CsCl-type RhIn (Pm-3m), Cd substituting for Rh, 1 in 16 by DFT-r2SCAN -> density of states within about 0.4 eV of the Fermi level 0.505 states/eV per atom
ScCoGa3 (Pm-3m) by DFT-r2SCAN -> density of states within about 0.4 eV of the Fermi level 0.441 states/eV per atom
TiMo3S2Te6 (P3m1) by DFT (LDA) -> density of states within about 0.4 eV of the Fermi level 0.337 states/eV per atom
AlCuTi₄ (#123), neutral Cu antisite on the Ti site (CuTi) (next to 4 Al and 8 Ti), 24-atom simulation cell by DFT-PBEsol (remark: doubtful: the average over energy may be far from the value at the Fermi level itself, and can even change the other way) -> density of states within about 0.4 eV of the Fermi level 0.991 states/eV per atom
ZnPd₄Ti₂Mg (#166), neutral Pd vacancy (VPd) (8-fold site), 32-atom simulation cell by DFT-r2SCAN -> density of states within about 0.4 eV of the Fermi level 0.782 states/eV per atom
Zn₁₅Cu (#187) by DFT-PBEsol -> density of states within about 0.4 eV of the Fermi level 0.207 states/eV per atom
SnSi3CGe3 (Pmm2), neutral Ge-on-Sn antisite, 32-atom cell by HISS -> density of states within about 0.4 eV of the Fermi level 0.071 states/eV per atom
ZrSn3S7Te (P3m1), neutral S vacancy (site 3 of 7), 36-atom cell by HSEsol -> density of states within about 0.4 eV of the Fermi level 0.145 states/eV per atom
Ga₈Ge (#12), substitutional Sn impurity at the Ga site (SnGa) (next to 8 Ga and 1 Ge), 1/24 substitution by DFT-r2SCAN (remark: doubtful: it relaxed to a cell whose proportions differ from the given one's by over 8%) -> density of states within about 0.4 eV of the Fermi level 0.376 states/eV per atom
SrInSn4 (Immm), neutral In vacancy, 24-atom cell by DFT-r2SCAN -> density of states within about 0.4 eV of the Fermi level 0.386 states/eV per atom
AgPdF₄ (#15), substitutional O impurity at the F site (OF) (2-fold site), 1/16 substitution by OFR2 -> density of states within about 0.4 eV of the Fermi level 0.416 states/eV per atom
B8 aluminum phosphide, substitutional Nb impurity at the Al site (NbAl), 1/24 substitution by DFT-r2SCAN -> density of states within about 0.4 eV of the Fermi level 0.203 states/eV per atom